{"formula": "interstitial H near the interface of amorphous Al2O3 on amorphous InGaZn4O7", "case": "1.1 Å into the amorphous Al2O3 from interface 1, bonded to 1 O at charge +1, bonded to 1 Ga + 1 Zn at charge -1", "xc": "HISS", "remark": "one site in one model; one charge is only metastable; its depth differs with its charge; the same calculation in HSE06 missed its lab check", "defect level (+1/-1) above EV of a-InGaZn4O7 [eV]": 4.20}
{"formula": "V_O–H complex near the a-HfO2/a-InGaZn4O7 interface", "case": "0.2 Å into the amorphous HfO2 from interface 1", "xc": "TASK", "remark": "one site in one model; one charge is only metastable; the passivant doesn't stay bonded at the defect; includes a wider rearrangement of the stack; the same calculation in HSE06 missed its lab check", "defect level (+3/+1) above EV of a-InGaZn4O7 [eV]": 2.64}